Simulation summary

[BEEF-vdW] Eu2Ge3Mg4Si (Amm2, no. 38) (remark: doubtful: it includes the strain energy of another functional's geometry): EuMg2Ge2–EuMg2Si2 mixing energy (I4/mmm endmembers as reference) = 2.805 meV per atom